We ran scalar-relativistic PBE0 on an isolated neutral Kr–Re atom pair (lowest-energy state found, with respect to the isolated atoms) (remark: not checked against measurements; lacks spin-orbit coupling, which matters here) and found that its E_int at R = 1.1 Å is 144.6 eV, its E_int at R = 1.2 Å is 94.28 eV, its E_int at R = 1.3 Å is 62.55 eV, its E_int at R = 1.4 Å is 41.74 eV, its E_int at R = 1.5 Å is 27.99 eV and its E_int at R = 1.6 Å is 18.94 eV.
When S on C's site in C [Fd-3m] (charge +1, 1 unpaired electron, no free-carrier scattering, 1e20 defects/cm³) is calculated with HSE06 (partly with r2SCAN force constants) + T-matrix and Boltzmann transport (remark: the same calculation in r2SCAN missed its lab check on dopants that give free carriers; leaves out scattering by the defect's spin or reorientation; from a small supercell, whose images affect the defect strongly; the force constants are rough), the average defect scattering rate of 4 THz phonons from mass contrast alone is 0.12 ns⁻¹, the average defect scattering rate of 6 THz phonons from mass contrast alone is 0.75 ns⁻¹, the average defect scattering rate of 8 THz phonons from mass contrast alone is 3.1 ns⁻¹, the average defect scattering rate of 12 THz phonons from mass contrast alone is 42 ns⁻¹, the average defect scattering rate of 16 THz phonons from mass contrast alone is 130 ns⁻¹ and the average defect scattering rate of 24 THz phonons from mass contrast alone is 63 ns⁻¹.
When Sb_N in GaN (μ_tot(q = +3) = 1 μB, μ_tot(q = +2) = 2 μB) is calculated with DFT-r2SCAN (remark: the spin is unsure; a lower electronic state was found; one charge would lose its carrier to a band; such energies were too low in their lab check), the photon energy of vertical emission on electron capture at charge +3, if radiative is 1.01 eV and the vertical photoionisation energy for hole release from charge state +3 is 1.35 eV.
When the reaction H(g) + Cl* → HCl(g) (abstraction by a radical) at a surface Si atom on otherwise H-passivated 4H-SiC(11-20) (neighbouring C capped by H, 1.07 nm² simulation cell) is calculated with ωB97M-V//r2SCAN+rVV10 (remark: r2SCAN+rVV10 missed its lab check on barriers), the barrier height referenced to the adsorbed state is 0.75 eV, the ΔETS with reactants at infinite separation as reference is 0.80 eV, the reverse reaction barrier relative to the adsorbed product state is 0.49 eV and the overall barrier height, largest energy difference between any state and a later, higher one, counting desorption is 0.80 eV.
When clean TiN(100) with adsorbed SiH3 (adsorbed as the whole molecule, 0.86 per square nanometre) is calculated with vdW-DF2, the shortest Si-Ti bond length between adsorbate and surface is 2.70 Å.
We ran DFT-r2SCAN on D0c Pt3Al (remark: the lattice has imaginary phonons at 295 K in one or more functionals) and found that its unit-cell edge length a is 5.472 Å and its lattice parameter c is 7.886 Å.
When a 5-atom In cluster on the bare m-HfO2(-111) surface (most stable cluster geometry obtained, surface reaction not included) is calculated with rev-vdW-DF2 (remark: the same calculation in r2SCAN+rVV10 missed its lab check; a larger cell may hold a lower, longer shape; the flat form isn't level), the energy gain per atom on clustering of isolated adatoms (positive if clustering is favorable) is 0.56 eV, the detachment energy of one atom to an isolated adatom is 0.77 eV, the E_bind per atom, free-atom reference (positive = stable) is 1.88 eV and the energy required to break up into separate 3- and 2-atom clusters on the surface is 1.06 eV.
When the reaction Ga(CH3)* + F* + Al(CH3)3(g) → Ga(CH3)2* + AlF(CH3)2(g) at a top Ga atom (originally bonded to 3 F and 2 O) on fluorinated beta-Ga2O3(010), 11.6 F/nm² (1.37 nm² slab cell) is calculated with HSE06-D3(BJ)//r2SCAN+rVV10 (remark: not checked against measurements; a state may be metastable; the surface is metastable, as it has a lower form), the ligand-uptake reaction energy is -0.10 eV.
We ran rev-vdW-DF2//r2SCAN+rVV10 on the etch step (*Ge)2(*SiH)GeH + HF(g) + HF(g) → (*Ge)2(*SiH)GeF + HF(g) + H2(g) (HF replacing H, with a second HF as the proton's relay) on Si0.5Ge0.5(100)-(2×1) with one H per dimer atom (1.22 nm² slab cell) (remark: r2SCAN+rVV10 missed its lab check on barriers; one random arrangement of the alloy) and found that its E(TS) − E(adsorbed state) is 0.88 eV, its saddle-point energy relative to the separated reactants is 0.37 eV and its reverse activation energy from an intermediate is 1.32 eV.
We ran PBE0-D3(BJ) on the gas-phase reaction [ScMe3]2 → 2 ScMe3 (remark: not checked against measurements) and found that its dissociation enthalpy (T = 298 K) is 214.3 kJ mol⁻¹ and its reaction entropy at 298 K and 1 bar is 217 J/(mol K).
We ran PBE0-D3(BJ)/SMD//B3LYP-D4 on the aqueous cleavage of the Si-O bond of Si(CH3)-O at a corner of the cage Si4O6, whose other corners bear H (a cluster model of a low-k organosilicate) by water (direct pathway with no adduct intermediate, in pure water, 3 extra water molecules treated explicitly) (remark: this method missed its lab check) and found that its free energy of the pre-reaction complex with respect to the isolated reactants at 25 °C is 23.1 kJ mol⁻¹, its transition-state free energy relative to infinitely separated reactants at 25 °C (new Si–O bond forms as old Si–O bond breaks, with 4 H transfers) is 79.8 kJ mol⁻¹ and its ΔGPC relative to isolated reactants (T = 25 °C) is -50.8 kJ mol⁻¹.
When an isolated neutral Na–Pb atom pair (lowest electronic state found, head-on collision, vs. center-of-mass energy) is calculated with scalar-relativistic r2SCAN (remark: not checked against measurements), the minimum internuclear distance at a collision energy of 300 eV is 0.791 Å, the minimum internuclear distance at a collision energy of 1000 eV is 0.554 Å and the minimum internuclear distance at a collision energy of 3000 eV is 0.3809 Å.
We ran DFT-r2SCAN on a missing Si atom near the interface of SiO2 with Si(001) (model 3) (4-fold Si-coordinated site in Si, 2.0 Å away from interface 2, EF = EV(Si), μ from elemental Si) (remark: one site in one model; the defect moves or rebonds away from this site; includes a wider rearrangement of the stack; not checked against measurements) and found that its defect formation energy in charge state -2 is 4.61 eV.
We ran r2SCAN+rVV10 on a single Hf atom on unsupported monolayer hexagonal BN with a one-ring, six-atom pore (at its final position after adsorption) and found that its Bader charge of Hf is 1.60 e, its atomic moment of hafnium by Hirshfeld analysis is 0.71 μ_B, its total spin moment of the cell is 0 μ_B, its shortest Hf–N distance d_min is 2.12 Å and its shortest Hf–B distance d_min is 2.40 Å.
When the reaction MoF5* + H2 → MoHF4* + HF on β-Si3N4(0001) with 6.0 OH and 6.0 NH per nm², carrying the product of O-H* + MoF6 → O-MoF5* + HF (in-plane cell area 1.50 nm²) is calculated with rev-vdW-DF2//r2SCAN+rVV10 (remark: not checked against measurements; the slab has a lower form), the surface reaction barrier starting from the adsorbed state is 1.45 eV, the ΔE‡ relative to the separated reactants is 1.41 eV, the final-state energy with products adsorbed, relative to reactants at infinite separation is 0.72 eV, the energy of the separated products relative to the separated reactants is 1.32 eV and the desorption energy E_des of the gas-phase product is 0.60 eV.
When an O atom (neighbours Ga at 1.89 Å (which has 5 O), Ga at 1.98 Å (5 O), In at 2.16 Å (5 O); 2.41 Å from the defect) at interstitial H (charge 0; as H on metal; nearest metals Ga at 1.7 Å, Ga at 2.7 Å, In at 2.9 Å, Ga at 3.0 Å and Ga at 3.1 Å) in amorphous oxide with a metal composition of In:Ga:Zn = 1:2:1 is calculated with DFT-r2SCAN (remark: a learned potential made the glass; this form is never the stable one in HSE06), the local s spin magnetization inside the PAW sphere is 0.003 electrons and the atomic p spin population (PAW sphere) is 0.070 electrons.
We ran DFT-PBEsol on Si-doped tetragonal Hf0.5Zr0.5O2 (P42/nmc) with 12.5% of the cation sites substituted (zero stress, one Hf14Zr14Si4O64 special quasirandom structure (SQS)) (remark: not checked against measurements; the tetragonal cell is distorted, and is tetragonal only on average) and found that its shortest axis of the pseudocubic unit cell is 4.999 Å, its intermediate pseudocubic lattice parameter is 5.051 Å and its longest cell edge in the pseudocubic setting is 5.215 Å.
We ran transition-state theory on optB88-vdW//r2SCAN+rVV10 on the reaction Ru(tmm)(CO)3 → Ru(tmm)(CO)2* + CO (Ru(tmm)(CO)3 = tricarbonyl(trimethylenemethane)ruthenium) at a full inhibitor layer of butylphosphonic acid (bound by BuPO3H2 + OH* → PC4H10O3* + H2O; 3.4 per nm²) on amorphous SiO2 surface with an OH density of 4.1 nm⁻² (surface cell area 1.45 nm², p = 10 Pa) (remark: not checked against measurements; from a constrained structure, not a true saddle; one patch of a glass that a learned potential made; the slab has a lower form; with estimated vibrations) and found that its log10(k/s⁻¹) from the adsorbed state at 250 °C is -23.2.
When the gas-phase reaction MoCp(allyl)(CO)2 + NH3 → MoCp(NH2)(CO)2 + propene is calculated with transition-state theory on r2SCAN-D4//PBE0-D3(BJ) (remark: not checked against measurements; the barrier from the reactants' complex may be much higher), the log10 of the rate per molecule in s⁻¹ at a co-reactant partial pressure of 100 Pa and 200 °C is -8.3, the log10 of the rate per molecule in s⁻¹ at a co-reactant partial pressure of 100 Pa and 300 °C is -6.4 and the log10 of the rate per molecule in s⁻¹ at a co-reactant partial pressure of 100 Pa and 400 °C is -5.0.
We ran LAK on r2SCAN geometries on an O atom (bonded to 2 In and 2 Ga at 1.98 to 2.19 Å) in amorphous oxide with a metal composition of In:Ga:Zn = 3:2:1 (defect-free, melt-quenched sample 1) (remark: such values missed their lab check; a learned potential made the glass) and found that its nuclear quadrupole coupling constant C_Q of ¹⁷O is 3.03 MHz.
We ran rev-vdW-DF2 on O2 on S's site in free-standing monolayer GaS (remark: such values missed their lab check) and found that its transition level ε(0/1−) measured from the VBM is 2.59 eV, its transition level ε(0/1−) measured down from the CBM is -0.16 eV and its vacuum-referenced (0/-1) charge transition level is -3.85 eV.
When an ordered monolayer of the thiol C7H8S (R-SH → RS* + ½ H2, R = benzyl) on bare Au(111) (3.43 molecules per nm², 1 per cell) is calculated with rev-vdW-DF2 (remark: not checked against measurements; without the herringbone reconstruction), the work function Φ of the uncoated substrate is 5.46 eV.
We ran DFT-r2SCAN on C on As's site at the perfect screw dislocation in GaAs [F-43m] (Burgers vector 1/2⟨110⟩, line along ⟨110⟩, core structure: glide set, reconstructed with a double period, one defect per 16.0 Å of line) (remark: this method missed its lab check in Si) and found that its defect–dislocation binding energy at EF = EV + 0.14 eV, positive for attraction is 0.26 eV and its defect–dislocation binding energy at EF = EV + 0.79 eV, positive for attraction is 0.26 eV.
When trichloro(cyclopentadienyl)hafnium adsorbed on amorphous MoO3 with 4.1 OH per nm² (a model of molybdenum's native oxide) (1.46 nm² cell, gas at 10 Pa) is calculated with transition-state theory on optB88-vdW//r2SCAN+rVV10 (remark: not checked against measurements; one patch of a glass that a learned potential made), the log10 θeq of the intact molecule at 250 °C, neglecting reactions is -3.6.